Calculated properties

compound	space group	case	functional	remark	result
AgCo2	P-3m1	-	MACE-MPA-0 (machine-learned potential)	without LO-TO splitting	highest Γ-point phonon frequency 229 1/cm
ZnTa2N4	Fd-3m	neutral N vacancy, 28-atom cell	r2SCAN	-	calculated maximum gap around the Fermi energy 0.441 eV; calculated HOMO-LUMO gap 0.000 eV
HfMoO4	I41/amd	Cr substituting for Mo, 1 in 4	SOGGA	doubtful: the run may have ended in a false, metastable or unconverged electronic or spin state	net magnetic moment of the simulation cell (spin only) 6 Bohr magnetons; largest on-site spin moment 1.704 Bohr magnetons
Sc4Pd2AuIn	R-3m	(11-20) surface, 11.8 Å film	MACE-MPA-0 (machine-learned potential)	-	surface energy per unit area 0.94 J/m²
HgPd5Se	P4/mmm	neutral Pd interstitial (Pd_i), 28-atom simulation cell	optB88-vdW	-	density of states within about 0.4 eV of the Fermi energy 0.505 states/eV per atom
ordered AtBr2.5Cl0.5	Cm	-	HSE06+D3(BJ)	doubtful: it relaxed to a cell whose proportions differ from the given one's by over 8%	calculated bandgap energy 2.04 eV
In5N2P3	Cm	neutral P-site vacancy (VP) (site 3 of 3), relative to the pure elements, supercell of 30 atoms	PET-OMat-S (machine-learned potential)	-	E_form 1.44 eV
GaNiFeNb	I-4m2	(100)-oriented surface, slab thickness = 7.7 Å	r²SCAN+rVV10	-	density of states within about 0.2 eV of the Fermi energy 0.944 states/eV per atom
Ge4S2SeTe	R3m	(11-20)-oriented surface, slab thickness = 3.9 Å	HSE06	-	ionization potential 5.32 eV
La3IrPt2	C2/m	Pd substituting for Pt (site 2 of 2), 1 in 12	rev-vdW-DF2	-	density of states within about 0.4 eV of the Fermi energy 0.584 states/eV per atom
Ta3Cr	P4/mmm	(110) surface, 6.7 Å film	MS0	doubtful: it includes the strain energy of another functional's geometry	surface energy per unit area 2.82 J/m²
CrWB	Immm	-	PBEsol	-	calculated bandgap energy 0.00 eV